Within HSE06 with spin–orbit coupling, n-type conduction in rhombohedral Sc2(SO4)3 (scandium sulfate) [R-3c, no. 167] (remark: The electrons are so heavy that they may hop rather than move in bands, which the calculation assumes) is found to have a highest power factor over relaxation time (300 K) of 4.4 ×10¹⁰ W/(m K² s), a highest power factor over relaxation time (600 K) of 6.3 ×10¹⁰ W/(m K² s) and a highest power factor over relaxation time (900 K) of 6.9 ×10¹⁰ W/(m K² s). Within r2SCAN and HSE06, triclinic Cu2Na2Si4O11 [P-1, no. 2] is found to have a highest polar longitudinal frequency of 1234 cm-1. rhombohedral SnInCo2O6 [R3, no. 146] (at T = 300 K) was studied in r2SCAN+U, where its cubic forces at classical thermal displacements percent of harmonic equals 15, its four phonon percent of heat carrying phonons scattering equals 4 and its tunnelling percent of conductivity equals 1. Within r²SCAN, LiHF2 [R-3m] is found to have an isochoric specific heat at 298 K of 1.39 J/(g K). monoclinic AlCdAgTe3 [Cm, no. 8] was studied in r2SCAN+rVV10 and r2SCAN, where its electron Frohlich coupling equals 0.274, its electron polaron binding equals 6.4 meV, its electron polaron mass equals 0.14 m_e, its hole Frohlich coupling equals 0.755, its hole polaron binding equals 18 meV and its mean longitudinal polar phonon equals 23 meV. melilite-type Be2Y2GeO7 (at T = 600 K) was studied in r²SCAN, where its cubic forces at classical thermal displacements percent of harmonic equals 21, its four phonon percent of heat carrying phonons scattering equals 11 and its tunnelling percent of conductivity equals 26. Within r²SCAN, ZnTi2N MAX phase is found to have a plasma energy of 3.7 eV, a root mean square Fermi speed of 0.38 ×10⁶ m/s, a coupling weighted logarithmic mean phonon energy of 18 meV, a coupling weighted root mean square phonon energy of 30 meV, a lambda times mean square phonon energy of 420 meV² and a phonon energy below which half of lambda lies of 16 meV. CsCl-type InRh [Pm-3m, no. 221] (at T = 600 K) was studied in r²SCAN (remark: metallic, and in good metals electrons carry most of the heat; the lattice part leaves out scattering by electrons, so may be too high), where its lattice thermal conductivity equals 4.1 W/(m K), its isotopically pure lattice thermal conductivity equals 4.1 W/(m K), its lattice thermal conductivity in 100 nm grains equals 3.5 W/(m K), its lattice thermal diffusivity equals 1.6 mm²/s, its isochoric heat capacity equals 2.49 MJ/(m³ K) and its heat capacity weighted anharmonic linewidth percent of frequency equals 3.3. orthorhombic LuSBr [Pmmn, no. 59] (at T = 600 K) was studied in r2SCAN+rVV10, where its median speed (heat carriers along the best direction) equals 1.5 km/s and its median lifetime (heat carriers along the best direction) equals 7.2 ps. Within r²SCAN, scheelite-type hafnium germanate is found to have a highest phonon frequency of 838 cm-1, a highest longitudinal phonon frequency at gamma of 830 cm-1, a mean phonon frequency of 412 cm-1, a Debye temperature of the mean phonon frequency of 791 K, a widest phonon gap of 11 cm-1 and a zero point energy of 76.7 meV/atom. tetragonal ZrGaSbO6 [P4_2nm, no. 102] was studied in r²SCAN, where its powder d equals 0.58 pm/V, its largest d with pump and harmonic polarised alike equals 1.39 pm/V and its Miller ratio equals 0.017 pm/V. monoclinic C5H4MgN2O5 [P2_1, no. 4] was studied in r2SCAN+rVV10 and r2SCAN, where its elastic constant (C44) equals 18.7 GPa, its elastic constant (C55) equals 21.3 GPa, its elastic constant (C66) equals 20.2 GPa, its elastic constant (C15) equals -8.2 GPa, its elastic constant (C25) equals -5.1 GPa and its elastic constant (C35) equals -4.1 GPa.